First-principles data

Compound  Case  Method  Remark  Minimum bond distance r_min(W–W) [angstrom]  Longest W–W bond [angstrom]  W–Cl(ads) bond length [angstrom]
bare W(110) surface  surface W atom (bonded to 10 W, and to Cl of the adsorbate; level with the adsorbate-free surface's top heavy atom; one of 3 alike) beside the adsorbed product of the step SiCl4 → SiCl3* + Cl*, adsorbate coverage of 0.88 per nm²  r2SCAN+rVV10  the product may have lower forms  2.69  3.19  2.58